Calculated properties

compound  symmetry  system  functional  remark  result  experiment
Ta3WN4  P-6m2  -  DFT (r2SCAN)  -  ρ(300 K) for 8 nm × 8 nm wire from r2SCAN 38.3 uOhm cm  -
N5 Sc2 Y1 Zr2  R-3m, rhombohedral  spin-orbit: if heavy  anisotropic Eliashberg theory in r2SCAN  -  anisotropic Eliashberg Tc with the r2SCAN functional (incl. SOC correction, if any) 4.1 K  -
vanadium dioxyfluoride  Cc, monoclinic  -  DFT (r2SCAN)  -  largest squared coupling factor of the longitudinal thickness mode 50.0 %; d33,max 45.8 pC/N; highest longitudinal piezoelectric stress constant 2.15 C/m²; maximum e31,f 2.52 C/m²; highest longitudinal piezoelectric g constant 295.4 mV m/N; maximum energy harvesting figure of merit e31,f²/ε 13.4 GPa  -
F2 N1 Sc2  P-3m1, trigonal  -  DFT (r2SCAN)  -  magnetization M 0.00 μB/atom  -
N1 Nb13 Zr1  P4/mmm, tetragonal  spin-orbit: if heavy  DFT (r2SCAN)  -  Allen-Dynes logarithmic average frequency ωln (r2SCAN, any SOC correction included) 12.7 meV; r2SCAN London penetration depth λL in the clean limit, including any SOC correction 50 nm; r2SCAN superconducting coherence length in the clean limit, including any spin-orbit correction 13 nm; relative spread of the superconducting gap over the Fermi surface (r2SCAN, with any SOC correction) 28 %; λep⟨(ħω)²⟩ in r²SCAN, including any correction for spin–orbit coupling 397 meV²; thermodynamic critical magnetic field at 0 K 354 mT  -
B2 Mo1 S4  R3m, rhombohedral  -  r2SCAN+rVV10  -  ΔHf -0.69 eV atom⁻¹  -
Al1 Tb3  P63/mmc, hexagonal  -  DFT (r2SCAN)  -  compression modulus 50 GPa  -
ordered Cd0.5Zn0.5O  Pmc21, orthorhombic  -  a switching path (energies and Berry phases in r2SCAN)  -  ideal polarisation reversal field 9.8 MV/cm  -
(11-1) Cs2 Hg1 Si1 Te4 surface  C2/c, monoclinic  -  r2SCAN+rVV10  perhaps lowered by a distortion  surface formation energy 0.25 J/m²  -
(110) K1 O12 Sr3 Ta4 surface  P4/mmm, tetragonal  -  DFT (r2SCAN)  -  surface formation energy 1.26 J/m²  -
tetragonal tungsten bronze K3Li2Nb5O15  P4bm, tetragonal  -  DFT (r2SCAN)  -  volume per atom 13.0 Å³/atom  -
(301) zinc metaborate surface  I-4, tetragonal  -  DFT (r2SCAN)  -  surface formation energy 1.30 J/m²  -
CuAlSi2P4  I-4  carriers: holes, per-atom: 0.1  DFT (r2SCAN)  -  r2SCAN superconducting transition temperature at a doping of 0.1 holes per atom 1.7 K; Tc (anisotropic, r2SCAN, 0.1 holes/atom) 1.8 K; r2SCAN λep at a hole doping of 0.1 h⁺/atom 0.47; r2SCAN logarithmically averaged phonon energy ħω_log at a doping of 0.1 holes per atom 19.6 meV  -
P1 Si6  Pnma, orthorhombic  -  DFT (r2SCAN)  -  charge-current spin polarization Pj (majority spin positive) 0.00 %; minimum plasma frequency over all directions 2.87 eV; plasma frequency maximized over polarization directions 5.32 eV; ρλ product 22.5 10⁻¹⁶ Ω m²; resistivity × electron MFP, best axis 14.4 10⁻¹⁶ Ω m²; highest ρλ among the transport axes 38.2 10⁻¹⁶ Ω m²  -
HBO2  P1  -  DFT (r2SCAN)  -  D_calc 2.62 g/cm³; E_coh per atom 5.50 eV atom⁻¹  HBO2 (metaborite, cubic, P-43n): density = 2.489 g/cm³ (calculated from X-ray cell)
Al1 Au2 In1 Te4  I222, orthorhombic  -  DFT (r2SCAN)  -  compression modulus 15 GPa  -
Cd1 Cs1 P7  R3, rhombohedral  -  r2SCANh  -  ΔHf -0.24 eV atom⁻¹  -
La1 Mn3  Pm, monoclinic  -  DFT (r2SCAN)  -  magnetization M 0.11 μB/atom  -
(S12)(CO2)  P-1  -  HSE06+D3  -  magnetization M 0.00 μB/atom  -
Cu6 K1 Na1 S4  R-3m, rhombohedral  -  DFT (r2SCAN)  -  volume per atom 22.4 Å³/atom  -
RuRhIn2  Fm-3m  -  r2SCAN+rVV10  -  D_calc 11.11 g/cm³; E_coh per atom 4.76 eV atom⁻¹; total DOS at the Fermi energy 0.309 per eV per atom  -
Ni2Be6Si  I41/amd  -  r2SCAN with the coupling to phonons  -  r2SCAN Sommerfeld coefficient 3.38 mJ/(mol K²)  -
Sr3Bi2Br2  P4/nmm  -  r2SCAN+rVV10  -  D_calc 5.74 g/cm³; energy relative to competing phases 148 meV per atom; E_coh per atom 3.46 eV atom⁻¹; total DOS at the Fermi energy 0.26 per eV per atom  -
B1 Sn3 Zr5  P63/mcm, hexagonal  -  DFT (r2SCAN)  -  theoretical band gap 0.00 eV  -
Au2 Cu3 K1  P6/mmm, hexagonal  -  DFT (r2SCAN)  -  volume per atom 18.0 Å³/atom  -
marcasite-type OsAs2  -  temperature: 300, bands: hse06, carriers: electrons, doping: 19  r2SCAN's bands fitted to HSE06's (with spin-orbit coupling)  -  bandgap of the input band structure (HSE06 with SOC) 1.20 eV  -
radium telluride  Fm-3m, cubic  -  DFT (r2SCAN)  -  theoretical band gap 2.25 eV  -
(20-21) nitrogen trifluoride surface  P63mc, hexagonal  -  DFT (r2SCAN)  -  surface formation energy 0.02 J/m²  -
Ca1 Ga2 N2  Pnnm, orthorhombic  -  hybrid DFT (HSE06)  -  theoretical band gap 1.47 eV  -
C4 K3 S1  P3m1, trigonal  -  r2SCAN+rVV10  -  magnetization M 0.00 μB/atom  -
Pd2Ga2O7  C2/m  -  hybrid DFT (HSE06)  -  theoretical band gap 2.44 eV  -
Ge1 Mg13 O12  P4/nmm, tetragonal  -  DFT (r2SCAN)  -  magnetization M 0.00 μB/atom  -